Calculated properties

Formula  Case  Functional  Remark  E_kin,slab(t = 1.2 fs) [eV]  E_kin,slab(t = 7.1 fs) [eV]  E_kin,slab(t = 13.1 fs) [eV]  E_kin,slab(t = 19.8 fs) [eV]  E_kin,slab(t = 31.5 fs) [eV]  E_kin,slab(t = 72.1 fs) [eV]
Si(111) with one CH3 on each top-layer Si atom  one impact of a neutral 25 eV Ar atom, incident along the normal, aimed at a point 0.1 Å from the highest Si atom, on a line that passes 0.96 Å from H 2.3 Å above the top and 0.99 Å from H 2.3 Å above the top, slab at 0 K, depths below the host's highest atom, negative above it  r2SCAN molecular dynamics  one trajectory, not a mean  0.00  0.00  0.18  3.49  11.38  13.71